Computed values

1. tetragonal Pd3Pb3Bi4 in P4/m: DFT-r2SCAN rigidity modulus 17 GPa, Young's modulus 48 GPa
2. tetragonal CsNaSc2Ir10Ge4 in P4/mmm: DFT-r2SCAN rigidity modulus 59 GPa, Young's modulus 145 GPa
3. CaV2O6 in Pbcn: DFT-r2SCAN rigidity modulus 54 GPa, Young's modulus 139 GPa
4. rhombohedral ScNbFeAl3 in R3m: DFT-r2SCAN rigidity modulus 86 GPa, Young's modulus 209 GPa
5. ZnAlPS in Pna21: DFT-r2SCAN rigidity modulus 41 GPa, Young's modulus 105 GPa
6. rhombohedral Mg3Ni5Pt in R-3m: DFT-r2SCAN rigidity modulus 65 GPa, Young's modulus 169 GPa
7. NiWO4 in P2/c: r2SCAN+rVV10 rigidity modulus 78 GPa, Young's modulus 204 GPa
8. Nd5AgCdBi in Fmmm: DFT-PBEsol rigidity modulus 21 GPa, Young's modulus 55 GPa
9. monoclinic Mg4CdZnTe2Se4 in P21: r2SCAN+rVV10 rigidity modulus 17 GPa, Young's modulus 46 GPa
10. rhombohedral La3MoO6 in R-3: r2SCAN+U+rVV10 rigidity modulus 36 GPa, Young's modulus 98 GPa
11. Y10Rh3Pd27 in I4: DFT-r2SCAN rigidity modulus 56 GPa, Young's modulus 149 GPa
12. triclinic Ca3SnGe2(BO3)6 in P-1: DFT-r2SCAN rigidity modulus 70 GPa, Young's modulus 179 GPa
13. tetragonal Ti2TaNbC4 in I-4m2: DFT-PBEsol rigidity modulus 220 GPa, Young's modulus 531 GPa
14. orthorhombic AgSbSe2 in Pnma: r2SCAN+D4 rigidity modulus 8 GPa, Young's modulus 23 GPa
15. hexagonal Nb5Se8 in P63/mmc: r2SCAN+rVV10 rigidity modulus 55 GPa, Young's modulus 136 GPa
16. rhombohedral LaCdON in R-3m: DFT-r2SCAN rigidity modulus 46 GPa, Young's modulus 123 GPa
17. Pt4AlSnGe2 in Cmc21: DFT-r2SCAN rigidity modulus 57 GPa, Young's modulus 153 GPa
18. tetragonal Gd4Bi2O9 in I4/m: DFT-r2SCAN rigidity modulus 36 GPa, Young's modulus 95 GPa
19. cubic Sc6Ta2C7 in Fm-3m: DFT-r2SCAN rigidity modulus 136 GPa, Young's modulus 329 GPa
20. hexagonal ScGeV2N2 in P63/mmc: DFT-r2SCAN rigidity modulus 110 GPa, Young's modulus 272 GPa
21. tetragonal Re3Si in P42/n: DFT-r2SCAN rigidity modulus 120 GPa, Young's modulus 320 GPa
22. Ba2CaCrO6 in P21/m: r2SCAN+U rigidity modulus 22 GPa, Young's modulus 56 GPa
23. tetragonal KB5C in P4/nmm: DFT-r2SCAN rigidity modulus 131 GPa, Young's modulus 307 GPa
24. rhombohedral Y2ReIr3 in R-3m: DFT-r2SCAN rigidity modulus 86 GPa, Young's modulus 226 GPa